First-principles data

Compound, Space group, Theory, Remark, Formation energy referenced to the Fm-3m phases of LiCl and LiH [meV per atom]
Li4HCl3, "Pm-3m, #221", r²SCAN+rVV10, doubtful: it includes the strain energy of another functional's geometry, 76.85